LuCo4B (P6/mmm): calculated and measured properties

Lattice constant c. Calculations give 6.754 Å with PBEsol and 6.81 Å with PBE. Experiment gives 6.85 Å (CeCo4B type, 298 K) and 6.867 Å (CeCo4B type, 298 K).

Net moment. Calculations give 0.798 μB/atom with r2SCAN, 0.617 μB/atom with PBE, 0.585 μB/atom with PBEsol and 0.497 μB/atom with LDA. Measurements give 0.357 μB (saturation moment per atom).

Lattice constant a. Calculations give 4.87 Å with PBEsol and 4.95 Å with PBE. Experiment gives 4.94 Å (CeCo4B type, 298 K).